{"compound": "Ru3Sm2Ge5", "space_group": "Ibam", "method": "DFT (r2SCAN)", "dip position in the reflection spectrum [nm]": 440, "reflectance at the local minimum of the reflection spectrum [%]": 42}
{"compound": "HfNbMo2", "space_group": "P4/mmm", "method": "DFT (r2SCAN)", "dip position in the reflection spectrum [nm]": 480, "reflectance at the local minimum of the reflection spectrum [%]": 48}
{"compound": "TaSnS3", "space_group": "Pnma", "method": "r2SCAN+rVV10", "dip position in the reflection spectrum [nm]": 410, "reflectance at the local minimum of the reflection spectrum [%]": 26}
{"compound": "Mo5Ta4Hf", "space_group": "P4/mmm", "method": "DFT (r2SCAN)", "dip position in the reflection spectrum [nm]": 450, "reflectance at the local minimum of the reflection spectrum [%]": 47}
{"compound": "Ru2SrGeP", "space_group": "I4mm", "method": "DFT (r2SCAN)", "dip position in the reflection spectrum [nm]": 650, "reflectance at the local minimum of the reflection spectrum [%]": 39}
{"compound": "Zn4MgLa5", "space_group": "P4/mmm", "method": "DFT (r2SCAN)", "dip position in the reflection spectrum [nm]": 660, "reflectance at the local minimum of the reflection spectrum [%]": 59}
{"compound": "Ba2Ir3ZnSn4", "space_group": "P-4m2", "method": "DFT (r2SCAN)", "dip position in the reflection spectrum [nm]": 700, "reflectance at the local minimum of the reflection spectrum [%]": 59}
{"compound": "YMg2Pd4Sn", "space_group": "R-3m", "method": "DFT (r2SCAN)", "dip position in the reflection spectrum [nm]": 530, "reflectance at the local minimum of the reflection spectrum [%]": 44}
{"compound": "AlZn3Y2", "space_group": "Imm2", "method": "DFT (r2SCAN)", "dip position in the reflection spectrum [nm]": 470, "reflectance at the local minimum of the reflection spectrum [%]": 32}
{"compound": "Ru2TiY", "space_group": "P4/mmm", "method": "DFT (r2SCAN)", "dip position in the reflection spectrum [nm]": 450, "reflectance at the local minimum of the reflection spectrum [%]": 50}
{"compound": "NbTa4Zr", "space_group": "P-3m1", "method": "DFT (r2SCAN)", "dip position in the reflection spectrum [nm]": 530, "reflectance at the local minimum of the reflection spectrum [%]": 35}
{"compound": "Zn4AuAg3", "space_group": "I4/mmm", "method": "DFT (r2SCAN)", "dip position in the reflection spectrum [nm]": 410, "reflectance at the local minimum of the reflection spectrum [%]": 57}
{"compound": "Ga2ZnFeSr", "space_group": "P4/mmm", "method": "DFT (r2SCAN)", "dip position in the reflection spectrum [nm]": 490, "reflectance at the local minimum of the reflection spectrum [%]": 50}
{"compound": "PtMg2Sr", "space_group": "Cmcm", "method": "DFT (r2SCAN)", "dip position in the reflection spectrum [nm]": 420, "reflectance at the local minimum of the reflection spectrum [%]": 43}
{"compound": "LaYZnAl", "space_group": "F-43m", "method": "DFT (r2SCAN)", "dip position in the reflection spectrum [nm]": 620, "reflectance at the local minimum of the reflection spectrum [%]": 54}
{"compound": "NbTa", "space_group": "Cmmm", "method": "DFT (r2SCAN)", "dip position in the reflection spectrum [nm]": 570, "reflectance at the local minimum of the reflection spectrum [%]": 44}
{"compound": "ZnNi2Ba", "space_group": "R-3m", "method": "DFT (r2SCAN)", "dip position in the reflection spectrum [nm]": 560, "reflectance at the local minimum of the reflection spectrum [%]": 50}
{"compound": "GaZnIrCa", "space_group": "C2/m", "method": "DFT (r2SCAN)", "dip position in the reflection spectrum [nm]": 510, "reflectance at the local minimum of the reflection spectrum [%]": 45}
{"compound": "Hg2Y", "space_group": "P6/mmm", "method": "DFT (r2SCAN)", "dip position in the reflection spectrum [nm]": 460, "reflectance at the local minimum of the reflection spectrum [%]": 44}
{"compound": "Al2Ag7", "space_group": "P-3m1", "method": "DFT (r2SCAN)", "dip position in the reflection spectrum [nm]": 500, "reflectance at the local minimum of the reflection spectrum [%]": 36}
{"compound": "RuFeCaGe2", "space_group": "I-4m2", "method": "DFT (r2SCAN)", "dip position in the reflection spectrum [nm]": 460, "reflectance at the local minimum of the reflection spectrum [%]": 44}
{"compound": "RuCoMgP2", "space_group": "I-4m2", "method": "DFT (r2SCAN)", "dip position in the reflection spectrum [nm]": 420, "reflectance at the local minimum of the reflection spectrum [%]": 35}
{"compound": "Pt2HfScLa2", "space_group": "Ibam", "method": "DFT (r2SCAN)", "dip position in the reflection spectrum [nm]": 400, "reflectance at the local minimum of the reflection spectrum [%]": 38}
{"compound": "AlZnTi6", "space_group": "P4/mmm", "method": "DFT (r2SCAN)", "dip position in the reflection spectrum [nm]": 450, "reflectance at the local minimum of the reflection spectrum [%]": 51}